Computed values

| Formula | Case | Functional | Remark | ¹¹⁵In NMR quadrupolar coupling parameter C_Q [MHz] | Electric-field-gradient (EFG) asymmetry η |
|---|---|---|---|---|---|
| amorphous oxide of In and Ga in the atomic ratio 2:1 | In atom (with a share of the trapped electrons; neighbours O at 2.17, 2.23, 2.31 and 2.34 Å; nearest metal Ga at 2.76 Å; 1.94 Å from the defect) at an O vacancy holding one H (charge -1; as H on metal; the missing O was bonded to 1 In and 2 Ga; nearest metals Ga at 1.7 Å, Ga at 1.9 Å, In at 1.9 Å, In at 3.2 Å and In at 3.3 Å) | LAK on r²SCAN geometries | such values missed their lab check, which had only other elements; a learned potential made the glass; it may ionize in a larger cell; metals trap two of the electrons, and in HSE06 such forms are almost never as stable as charge +1; the sign means little, as η is near 1 | -231 | 0.87 |